transition-state theory on ωB97M-V//r²SCAN+rVV10 run on amorphous SiO2 surface with an OH density of 4.1 nm⁻², reaction O-H* + Hf(OtBu)4 → O-Hf(OtBu)3* + tBuOH (Hf(OtBu)4 = tetrakis(tert-butoxo)hafnium) at a full inhibitor layer of bis(dimethylamino)dimethylsilane (bound by SiMe2(NMe2)2 + H* → SiC4H12N* + C2H7N; 2.1 per nm²), 1.45 nm² cell, gas at 10 Pa (remark: not checked against measurements; crowded by its periodic images; one patch of a glass that a learned potential made; the slab has a lower form; with estimated vibrations) finished: Arrhenius activation energy of the reaction from the adsorbed state (250 °C) = 1.27 eV, log10 of the rate constant of the reaction from the adsorbed state in s⁻¹ (250 °C) = -1.4
transition-state theory on optB88-vdW//r²SCAN+rVV10 run on amorphous Al2O3 with 7.2 OH per nm², reaction O-H* + Mo(NMe2)4 → O-Mo(NMe2)3* + HNMe2 (Mo(NMe2)4 = tetrakis(dimethylamido)molybdenum) at a full inhibitor layer of bis(dimethylamino)dimethylsilane (bound by SiMe2(NMe2)2 + H* → SiC4H12N* + C2H7N; 1.8 per nm²), 1.11 nm² cell, gas at 10 Pa (remark: not checked against measurements; from a constrained structure, not a true saddle; one patch of a glass that a learned potential made; the slab has a lower form; with estimated vibrations) finished: Arrhenius activation energy of the reaction from the adsorbed state (250 °C) = 1.10 eV, log10 of the rate constant of the reaction from the adsorbed state in s⁻¹ (250 °C) = -1.2, log10 of the reaction probability per collision (250 °C) = -12.8
transition-state theory on r²SCAN+rVV10 run on bare Cu(111), reaction RuO4 → RuO3* + O* at a full inhibitor layer of acetylacetone (enol) (bound by Hacac → C5H7O2* + ½ H2; 2.7 per nm²), 1.48 nm² cell, gas at 10 Pa (remark: not checked against measurements; the inhibitors move aside, over an unknown barrier; with estimated vibrations) finished: Arrhenius activation energy of the reaction from the adsorbed state (250 °C) = 0.65 eV, log10 of the prefactor of the reaction from the adsorbed state in s⁻¹ (250 °C) = 13.2, log10 of the rate constant of the reaction from the adsorbed state in s⁻¹ (250 °C) = 6.9, log10 of the reverse rate constant in s⁻¹ (250 °C) = 11.0, log10 of the forward rate per site in s⁻¹, ignoring the reverse reaction (250 °C) = 4.3
transition-state theory on rev-vdW-DF2//r²SCAN+rVV10 run on clean W(110), reaction Mo(CO)6 → Mo(CO)5* + CO* at a full inhibitor layer of acetylacetone (enol) (bound by Hacac → C5H7O2* + ½ H2; 2.7 per nm²), less one molecule per cell,, 1.48 nm² cell, gas at 10 Pa (remark: not checked against measurements; with estimated vibrations) finished: Arrhenius activation energy of the reaction from the adsorbed state (250 °C) = 0.54 eV, log10 of the rate constant of the reaction from the adsorbed state in s⁻¹ (250 °C) = 7.9, log10 of the reverse rate constant in s⁻¹ (250 °C) = 12.6, log10 of the forward rate per site in s⁻¹, ignoring the reverse reaction (250 °C) = 4.2
transition-state theory on optB88-vdW//r²SCAN+rVV10 run on clean (100)-oriented TiN surface, reaction [C2H6N]* + Ru(dmbd)(CO)3 → [C2H6N]Ru(dmbd)(CO)2* + CO (Ru(dmbd)(CO)3 = tricarbonyl(2,3-dimethylbutadiene)ruthenium) at a full inhibitor layer of bis(dimethylamino)dimethylsilane (bound by SiMe2(NMe2)2 → SiC4H12N* + C2H6N*; 1.1 per nm²), less one molecule per cell,, 1.78 nm² cell, gas at 10 Pa (remark: not checked against measurements; a lower path may exist; from a constrained structure, not a true saddle; with estimated vibrations) finished: Arrhenius activation energy of the reaction from the adsorbed state (250 °C) = 2.91 eV, log10 of the rate constant of the reaction from the adsorbed state in s⁻¹ (250 °C) = -15.0, log10 of the reverse rate constant in s⁻¹ (250 °C) = 4.6, log10 of the reaction probability per collision (250 °C) = -20.9
transition-state theory on optB88-vdW//r²SCAN+rVV10 run on amorphous HfO2 surface with an OH density of 6.7 nm⁻², reaction Ru(tmm)(CO)3 → Ru(tmm)(CO)2* + CO (Ru(tmm)(CO)3 = tricarbonyl(trimethylenemethane)ruthenium) at a full inhibitor layer of bis(dimethylamino)dimethylsilane (bound by SiMe2(NMe2)2 + H* → SiC4H12N* + C2H7N; 1.7 per nm²), less one molecule per cell,, 1.19 nm² cell, gas at 10 Pa (remark: not checked against measurements; a spectator ligand has slipped on or left its metal; one patch of a glass that a learned potential made; with estimated vibrations) finished: Arrhenius activation energy of the reaction from the adsorbed state (250 °C) = 1.72 eV, log10 of the rate constant of the reaction from the adsorbed state in s⁻¹ (250 °C) = -3.4, log10 of the reverse rate constant in s⁻¹ (250 °C) = 5.4, log10 of the reaction probability per collision (250 °C) = -10.6
transition-state theory on optB88-vdW//r²SCAN+rVV10 run on a-Si3N4 surface bearing 4.3 NH2 groups and 4.3 NH groups per nm², reaction N-H* + Ru(EtCp)(NC4H4) → N-Ru(EtCp)* + pyrrole (Ru(EtCp)(NC4H4) = (ethylcyclopentadienyl)(pyrrolyl)ruthenium), 1.16 nm² cell, gas at 10 Pa (remark: r2SCAN+rVV10 missed its lab check on sticking probabilities; its edge-sharing tetrahedra may be unusually reactive; one patch of a glass that a learned potential made; the slab has a lower form) finished: Arrhenius activation energy of the reaction from the adsorbed state (250 °C) = 1.07 eV, log10 of the rate constant of the reaction from the adsorbed state in s⁻¹ (250 °C) = 1.9, log10 of the reverse rate constant in s⁻¹ (250 °C) = 13.0, log10 of the reaction probability per collision (250 °C) = -11.9
transition-state theory on optB88-vdW//r²SCAN+rVV10 run on bare Ru(0001), reaction HfCp(OMe)3 → C8H13HfO3* + H* (by C-H scission; HfCp(OMe)3 = (cyclopentadienyl)trimethoxohafnium) at a full inhibitor layer of acetylacetone (enol) (bound by Hacac → C5H7O2* + ½ H2; 2.5 per nm²), 1.57 nm² cell, gas at 10 Pa (remark: not checked against measurements; the inhibitors move aside, over an unknown barrier; with estimated vibrations) finished: Arrhenius activation energy of the reaction from the adsorbed state (250 °C) = 1.10 eV, log10 of the rate constant of the reaction from the adsorbed state in s⁻¹ (250 °C) = -2.3, log10 of the reverse rate constant in s⁻¹ (250 °C) = 9.9, log10 of the reaction probability per collision (250 °C) = -11.7
transition-state theory on rev-vdW-DF2//r²SCAN+rVV10 run on bare Mo(110), reaction [C6H5N]H* + MoCl5 → [C6H5N]MoCl4* + HCl at a full inhibitor layer of aniline (bound by aniline → C6H6N* + ½ H2; 2.6 per nm²), 1.54 nm² cell, gas at 10 Pa (remark: not checked against measurements; each molecule is taken to wait as the bound ion; the adsorbed precursor is ionized, so this holds only at about one per cell; with estimated vibrations) finished: Arrhenius activation energy of the reaction from the adsorbed state (400 °C) = 1.50 eV, log10 of the rate constant of the reaction from the adsorbed state in s⁻¹ (400 °C) = 0.8